When interstitial O near the interface of amorphous Al2O3 on bixbyite In2O3(001) (2.7 Å into the amorphous Al2O3 from interface 2, bonded to 1 Al + 1 In + 1 O at charge +2, bonded to 3 Al at charge -2) is calculated with hybrid DFT (HSE06) (remark: one site in one model; not converged with the cell's size; its depth differs with its charge; this method missed its lab check), the thermodynamic charge transition level ε(+2/0) above the valence-band maximum of bixbyite In2O3 is 1.29 eV, the transition level below conduction band of bixbyite In2O3 (+2/0) is 1.31 eV, the defect level (+2/0) above E_V of a-Al2O3 is 0.94 eV and the trap depth below the conduction band of amorphous Al2O3, +2/0 transition is 4.50 eV.